DFT results

| Formula | Space group | Case | Method | Remark | Result |
|---|---|---|---|---|---|
| Ni2GeSi | Pmn21 | - | GGA-PBEsol | - | density of states within about 0.2 eV of the Fermi level 0.289 states/eV per atom |
| MoWTa | Fmm2 | (010) surface plane, 4.6 Å thick film | GGA-PBE | - | density of states within about 0.2 eV of the Fermi level 1.193 states/eV per atom |
| GaIn2Te2Se | P3m1 | (11-20) surface plane, 6.3 Å thick film | GGA-PBEsol | - | density of states within about 0.2 eV of the Fermi level 0.181 states/eV per atom |
| 3R-NbS2 | - | - | r2SCAN+rVV10 | - | density of states within about 0.2 eV of the Fermi level 0.912 states/eV per atom; mean Fermi velocity 2.227 10⁵ m/s |
| SnPd | - | slab model of the (100) surface, roughly 9 angstroms thick | GGA-PBE | - | density of states within about 0.2 eV of the Fermi level 0.420 states/eV per atom |
| CoAl | - | (001) film, about 12 Å thick (on the ordered crystal's own axes), with Ag for the outermost Al | GGA-PBEsol | - | density of states within about 0.2 eV of the Fermi level 0.939 states/eV per atom; spin polarisation near the Fermi level -47.35 %; largest spin moment on one atom 1.351 μB |
| WHfO4 | P4/mmm | - | DFT-LDA | - | density of states within about 0.2 eV of the Fermi level 0.680 states/eV per atom |
| HgPdMgLi | F-43m | - | GGA-PBE | - | density of states within about 0.2 eV of the Fermi level 0.358 states/eV per atom; mean Fermi velocity 9.386 10⁵ m/s; shear modulus (Hill average) 17.63 GPa; Young's modulus (Hill average) 48.90 GPa; elastic constant C11 76.27 GPa; elastic constant C12 69.62 GPa |
| CrTiC2 | R-3m | (11-20) surface plane, 7.3 Å thick film | GGA-PBEsol | doubtful | density of states within about 0.2 eV of the Fermi level 0.564 states/eV per atom |
| W3Ag | Pm-3m | (111) surface, 6.9 Å film | BLYP | - | density of states within about 0.2 eV of the Fermi level 1.260 states/eV per atom |
| Ag3Sn | - | (100) film, about 7 Å thick, with Pd for the outermost Ag | GGA-PBEsol | doubtful | density of states within about 0.2 eV of the Fermi level 0.383 states/eV per atom |
| HfTiSi2 | P21/m | (010) surface, 5.5 Å film | DFT-LDA | - | density of states within about 0.2 eV of the Fermi level 0.536 states/eV per atom |